At the hybrid DFT (HSE06) level, a La$_4$InGa$_2$(10$\bar{1}$1) slab (R$\bar{3}$m, #166) (13.4-Å-thick slab) shows a mean density of states in a window of roughly ±0.2 eV centred on E$_F$ of 0.603 states/eV per atom. At the DFT-PBEsol level, CsScGeBr6 (P312) shows a cell volume per atom of 38.0 Å3/atom. According to DFT (LDA), an As$_{Si}$ center (next to 4 Co and 6 Si) in MoRuCoSi$_3$ (R3m, #160) (1 out of 18) has a mean density of states in a window of roughly ±0.4 eV centred on E$_F$ of 0.373 states/eV per atom. At the hybrid DFT (HSE06) level, Sb substituting for Se (site 2 of 3) in Cd2Zn4S3Se3 (Pm) (1 in 6) (remark: doubtful: the run may have ended in a false, metastable or unconverged electronic or spin state) shows a calculated largest energy gap near the Fermi level of 0.758 eV, a cell spin magnetic moment of 0.000 μ_B and a largest on-site spin moment of 0.000 μ_B.